Computed values

According to HSE06 ΔSCF on r²SCAN+rVV10 geometries, a surface O atom (bonded to Si, and to Ru of the adsorbate; 0.4 Å below the adsorbate-free surface's top heavy atom) beside the adsorbed product of the step O-Ru(EtCp)* + H2O + H2O → O-Ru(OH)* + EtCpH + H2O (earlier: Ru(EtCp)(dmpd) binds at O-H and loses dmpd as Hdmpd; dmpd = 2,4-dimethylpentadienyl) on α-cristobalite SiO$_{2}$(101) surface with 4.9 single silanol groups per nm² (coverage 0.61 per nm²) (remark: its lab check passed, but had no case like this; the product may have lower forms) has an O 1s binding energy (referenced to the vacuum level of the adsorbate-free surface, calibrated to one measured line) of 536.91 eV and an O 1s binding energy shift relative to the substrate peak of -1.04 eV. According to PBEsol ΔSCF on r²SCAN+rVV10 geometries, a surface O atom (bonded to 2 Hf; accepting an H bond from N; 1.3 Å below the adsorbate-free surface's top heavy atom) beside reacted Al(NMe2)3 (turned into C6H19AlN3 (with H from the slab, on Hf and O)) on amorphous HfO$_{2}$ with a surface OH density of 6.7 nm⁻² (coverage 0.84 per nm²) (remark: its lab check passed, but had no case like this; one small patch, and a learned potential made the glass; other products may be lower) has an O 1s binding energy (referenced to the vacuum level of the adsorbate-free surface, calibrated to one measured line) of 534.45 eV and an O 1s binding energy shift relative to the substrate peak of -0.06 eV.